At the MACE-MPA-0 (machine-learned potential) level, CoWAs2 [P63/mmc] shows a GH of 71.78 GPa, a VRH-averaged elastic modulus E of 188.7 GPa, an elastic stiffness constant C11 of 211.1 GPa, an elastic stiffness constant C12 of 111.0 GPa, an elastic stiffness constant C13 of 159.3 GPa and an elastic stiffness constant C33 of 319.0 GPa.
At the MACE-MPA-0 (machine-learned potential) level, Ga6BAs7 [R3m] shows a GH of 35.40 GPa, a VRH-averaged elastic modulus E of 90.81 GPa, an elastic stiffness constant C11 of 122.6 GPa, an elastic stiffness constant C12 of 48.12 GPa, an elastic stiffness constant C13 of 37.38 GPa and an elastic stiffness constant C33 of 136.1 GPa.
At the r2SCAN level, Cs2PtIClBr2 [Pm] shows a GH of 5.71 GPa, a VRH-averaged elastic modulus E of 14.26 GPa, a ν_VRH of 0.249, a polycrystalline longitudinal elastic wave velocity vl of 1.981 km/s and a vt (polycrystal) of 1.145 km/s.
At the PBEsol level, BaSBr [Immm] shows a GH of 7.31 GPa, a VRH-averaged elastic modulus E of 19.98 GPa, a ν_VRH of 0.366, a polycrystalline longitudinal elastic wave velocity vl of 2.932 km/s and a vt (polycrystal) of 1.347 km/s.